DFT results

| crystal | symmetry | case | method | remark | result |
|---|---|---|---|---|---|
| AuGeHf4N2 | P-6m2 | Vac_Au^0 center, 32-atom simulation cell, with respect to the elemental phases | WC | doubtful: it includes the strain energy of another functional's geometry | E_form 2.71 eV |
| mercury zinc sulfide (Hg2ZnS3) | Cmc2_1 | (010) facet, 3.5 Å thin film | rMS-RPBEl | - | E_vac − E_CBM 3.85 eV |
| Mg3Rh2Zn4 | C2/m | (100) surface, 4.2 Å film | DFT-HSE06 | - | DOS within ~0.2 eV of E_F 0.436 states/eV per atom |
| Sn2PtS5Se | Cm | sheet, 1 layer | HSE06+D3(BJ) | doubtful: it includes the strain energy of another functional's geometry | enthalpy of formation -0.46 eV atom⁻¹ |
| nickel gold indium antimonide (Ni2AuInSb) | P3m1 | (11-20) facet, 6.3 Å thin film | DFT-r2SCAN | - | DOS within ~0.2 eV of E_F 0.682 states/eV per atom |
| Pb3S2Se2Sn | Cmmm | Vac_Pb^0 center (next to 2 S and 4 Se), 32-atom simulation cell, with respect to the elemental phases | DFT-r2SCAN | - | E_form 1.30 eV |
| Cd3S2Se4Zn3 | P3m1 | Vac_S^0 center (next to 4 Cd), supercell of 48 atoms | DFT-PBEsol | - | theoretical width of the largest electronic gap close to E_F 0.888 eV; theoretical gap between the highest occupied and lowest unoccupied levels 0.888 eV |
| MoPt2-type Pt2W(010) surface | - | 5.9 Å thin film | DFT (LDA) | doubtful: it includes the strain energy of another functional's geometry | surface formation energy 3.51 J/m^2 |
| K2PbSSe | P2_1/m | - | DFT-r2SCAN | - | CBM effective mass 0.48 m_0 |
| V2AuS4 | Imm2 | - | DFT-PBEsol | - | lowest optical phonon frequency at Γ (imaginary shown as negative) 68.63 cm^-1 |
| Sr5Bi2O2 | P4/mmm | Cl substituting for O, 1 in 8 | optB88-vdW | - | theoretical width of the largest electronic gap close to E_F 0.850 eV; theoretical gap between the highest occupied and lowest unoccupied levels 0.000 eV |
| Ga6N3P2As | Pm | Cd substituting for Ga (site 4 of 6), 1 in 12 | DFT-r2SCAN | - | energy of substitution 1.76 eV |
| barium lead hafnium oxide (BaPb5HfO8) | Immm | - | DFT-HSE06 | - | enthalpy of formation -1.66 eV atom⁻¹ |
| Cu2HfSSe2 | C2/m | (001) surface, 19.9 Å film | DFT-PBEsol | - | surface formation energy 0.44 J/m^2 |
| titanium iron cobalt antimonide (Ti2FeCoSb2) | I-42d | (110) facet, 4.1 Å thin film | GAM | doubtful: it includes the strain energy of another functional's geometry | surface formation energy 1.38 J/m^2 |
| Mg2AgGa8 | P4/mmm | neutral Ga-on-Mg antisite, 33-atom cell, from the pure elements | DFT-PBEsol | - | E_form 0.52 eV |
| potassium rubidium titanium chloride (KRb2TiCl6) | R-3 | - | PET-OMat-S (machine-learned potential) | - | Debye temperature from elastic constants 117.8 K |
| cobalt nickel gold nitride (CoNi2AuN) | P4/mmm | Zn_Co center, 1 out of 6 | DFT-PBEsol | - | DOS within ~0.4 eV of E_F 1.043 states/eV per atom; spin polarisation in the vicinity of the Fermi level -39.46 %; M_tot per cell 8.711 μB; largest local magnetic moment (spin contribution) 1.259 μB |
| yttrium nickel antimonide (YNi4Sb2) | P4_2/mnm | (100) facet, 7.4 Å thin film | DFT-PBEsol | - | work function 4.50 eV |
| gallium tantalum telluride (Ga8TaTe7) | P-3m1 | large pair separation | HSE06+D3(BJ) | doubtful: it includes the strain energy of another functional's geometry | E(pair) − E(isolated defects) -3.365 eV |
| strontium platinum arsenide (SrPt2As2) | P2_1/c | - | DFT-r2SCAN | - | volume per atom 20.1 Å³/atom |
| calcium gold tin germanide (Ca3AuSn3Ge2) | P31m | Na_Ca center, 1 out of 9 | HISS | - | DOS within ~0.4 eV of E_F 0.307 states/eV per atom |
| Sc6SeTe2(010) surface | C2/m | 3.8 Å thin film | DFT-PBEsol | - | surface formation energy 1.26 J/m^2 |
| Cu-Ni-Sn compound Cu2Ni3Sn2 | Cm | - | HISS | - | DOS within ~0.2 eV of E_F 0.400 states/eV per atom |
| C2N4Si | Pn-3m | Mo_Si center, 1 out of 8 | DFT-PBEsol | - | energy of substitution 3.49 eV |
| PtNiCu2Al6 | P3m1 | In substituting for Al (site 6 of 6), 1 in 24 | DFT-r2SCAN | - | energy of substitution 0.79 eV |
| Nb-Fe-Al compound Nb2Fe3Al | P6_3/mmc | - | DFT-PBEsol | - | longitudinal wave velocity of the polycrystalline aggregate 6.672 km/s; polycrystalline shear wave velocity 3.682 km/s; Debye temperature from elastic constants 516.4 K |
| CLa6N2(100) surface | P-1 | 10.7 Å thin film | DFT-HSE06 | - | theoretical bandgap energy 0.00 eV |
| Ag2GaS3 | Cc | (010) surface, 12.0 Å film | DFT-r2SCAN | - | DOS within ~0.2 eV of E_F 0.671 states/eV per atom |
| Hf-Fe-Pt-Al compound HfFePtAl | F-43m | Zn_Al center, 1 out of 8 | vdW-DF2 | - | DOS within ~0.4 eV of E_F 0.472 states/eV per atom; spin polarisation in the vicinity of the Fermi level 56.51 %; M_tot per cell 6.995 μB; largest local magnetic moment (spin contribution) 0.988 μB |
| cesium magnesium indium arsenide (CsMgInAs2) | C2/m | (010) facet, 4.4 Å thin film | DFT-PBEsol | - | E_vac − E_CBM 2.87 eV |
| F2MnS2Sr2 | P-4m2 | Vac_Sr^0 center, 28-atom simulation cell, with respect to the elemental phases | DFT-r2SCAN | doubtful: it includes the strain energy of another functional's geometry | E_form 7.78 eV |